Cd₂SiTe₄ (I-42m, No. 121)
functional: r2SCAN
lowest optical phonon at the zone centre (negative if imaginary): 42.75 cm⁻¹
mean electronic relative permittivity: 7.320
long-wavelength refractive index (mean over directions): 2.706
birefringence (extraordinary less ordinary index): 0.005

AuAs (Imma)
functional: PBEsol
lowest optical phonon at the zone centre (negative if imaginary): 47.53 cm⁻¹

Al₇Ti (Fm-3m, No. 225)
functional: PET-OMat-S (machine-learned potential)
lowest optical phonon at the zone centre (negative if imaginary): 137.7 cm⁻¹

HgSeSn (P3m1, No. 156)
functional: HISS
lowest optical phonon at the zone centre (negative if imaginary): 55.16 cm⁻¹

AgBaGaPd (R3m, No. 160)
functional: r2SCAN
lowest optical phonon at the zone centre (negative if imaginary): 55.14 cm⁻¹

AgBMg₂O₄ (I-42m, No. 121)
functional: PBEsol
lowest optical phonon at the zone centre (negative if imaginary): 116.5 cm⁻¹

CdLiO₂Rb (C2/m, No. 12), (001)-plane biaxial strain: +3%, cell clamped out of plane
functional: PBEsol
lowest optical phonon at the zone centre (negative if imaginary): 50.32 cm⁻¹

FeNiZr₄ (P4/mmm, No. 123)
functional: PET-OMat-S (machine-learned potential)
lowest optical phonon at the zone centre (negative if imaginary): 49.25 cm⁻¹

AgAl₆Cu (Fm-3m, No. 225)
functional: HSE06
lowest optical phonon at the zone centre (negative if imaginary): 58.86 cm⁻¹

LaNbO₆SrZn (P1, No. 1), keeping the BaLaZnNbO₆ lattice
functional: SevenNet-0 (machine-learned potential)
lowest optical phonon at the zone centre (negative if imaginary): 56.83 cm⁻¹

AlAuZr (P6₃/mmc, No. 194), +3% uniaxial strain parallel to [11-20]
functional: HSEsol
lowest optical phonon at the zone centre (negative if imaginary): -96.00 cm⁻¹

NaMoAl2F6 (Fm-3m)
functional: HISS
lowest optical phonon at the zone centre (negative if imaginary): -130.9 cm⁻¹